Calculated properties

Task: estimate the DFT (PBEsol) result for hexagonal AuV₄C₂S (P-6m2).
Answer: bulk modulus 216 GPa

Task: estimate the MACE-MPA-0 (machine-learned potential) result for rhombohedral AlCuRu₄Mo₂ (R-3m).
Answer: bulk modulus 282 GPa

Task: estimate the DFT (PBEsol) result for monoclinic Ru₂FeYLa₂Si₆ (C2).
Answer: bulk modulus 130 GPa

Q: What does r2SCAN meta-GGA give for monoclinic Y₂BaO₃ (C2/m)?
A: The bulk modulus is 96 GPa.

Task: estimate the DFT (PBEsol) result for rhombohedral Sc₂Se₃ (R-3).
Answer: bulk modulus 52 GPa

Q: What does DFT (PBEsol) give for hexagonal Ag₃Pd₂La (P6/mmm)?
A: The bulk modulus is 115 GPa.

Q: What does PET-OMAD-S (machine-learned potential) give for HfIrAg2 (P4/mmm)?
A: The bulk modulus is 175 GPa.

Q: What does DFT (PBEsol) give for orthorhombic ZrKF₅ (Immm)?
A: The bulk modulus is 28 GPa.

Task: estimate the DFT (PBEsol) result for tetragonal GaLu₂ (I4/mmm).
Answer: bulk modulus 66 GPa

Task: estimate the MACE-MPA-0 (machine-learned potential) result for rhombohedral InBPSb (R3m).
Answer: bulk modulus 34 GPa

Q: What does HSE06 hybrid DFT give for Fe5Ge (P-3m1)?
A: The bulk modulus is 148 GPa.

Q: What does DFT (PBEsol) give for hexagonal AuCaB (P-6m2)?
A: The bulk modulus is 94 GPa.

Task: estimate the PET-OMat-S (machine-learned potential) result for rhombohedral Cd₂Hg₂S₃Te (R3m).
Answer: bulk modulus 45 GPa

Task: estimate the DFT (PBEsol) result for cubic Ru₃HfN₄ (Pm-3m).
Answer: bulk modulus 313 GPa

Task: estimate the MACE-MPA-0 (machine-learned potential) result for tetragonal Li₇O₂Cl₃ (I4/mmm).
Answer: bulk modulus 50 GPa

Task: estimate the DFT (PBEsol) result for orthorhombic Au₂BaSiSe₄ (I222).
Answer: bulk modulus 33 GPa

Task: estimate the HSE06 hybrid DFT result for monoclinic Zn₂Li₂Na₂SeS₃ (Cm).
Answer: bulk modulus 40 GPa

Task: estimate the HSE06 hybrid DFT result for MgPt6Zn (Fm-3m).
Answer: bulk modulus 220 GPa

Q: What does SevenNet-l3i5 (machine-learned potential) give for Mg4RhCu (P4/mmm)?
A: The bulk modulus is 64 GPa.

Task: estimate the rVV10 result for monoclinic Pt₂ZrHfSe₄Te₄ (C2/m).
Answer: bulk modulus 41 GPa

Q: What does PET-OMat-S (machine-learned potential) give for hexagonal LiAgNaSb (P6₃mc)?
A: The bulk modulus is 34 GPa.

Task: estimate the rVV10 result for PdGeS4 (P2/m).
Answer: bulk modulus 42 GPa

Q: What does PET-MAD-S 1.6 (machine-learned potential) give for monoclinic Ga₂Sc₃N₅ (C2/m)?
A: The bulk modulus is 214 GPa.

Q: What does PET-OMat-S (machine-learned potential) give for tetragonal In₂Ir₂Sr (I4/mmm)?
A: The bulk modulus is 96 GPa.

Task: estimate the DFT (PBEsol) result for orthorhombic InLiF₄ (Cmmm).
Answer: bulk modulus 59 GPa

Task: estimate the DFT (PBEsol) result for PtAl5 (P-3m1).
Answer: bulk modulus 102 GPa

Task: estimate the HSE06 hybrid DFT result for tetragonal TiHf₂Al (P4/mmm).
Answer: bulk modulus 114 GPa

Q: What does DFT (PBEsol) give for Ga7As6Sb (I-4m2)?
A: The bulk modulus is 66 GPa.

Q: What does r2SCAN+rVV10 give for trigonal Ti₃S₂Se₄ (P3m1)?
A: The bulk modulus is 38 GPa.

Q: What does MACE-MPA-0 (machine-learned potential) give for orthorhombic RuNb₃CN₂ (Immm)?
A: The bulk modulus is 270 GPa.

Task: estimate the HSE06 hybrid DFT result for CaYPdAg (F-43m).
Answer: bulk modulus 61 GPa

Q: What does DFT (PBEsol) give for Mg4STeSe2 (Amm2)?
A: The bulk modulus is 46 GPa.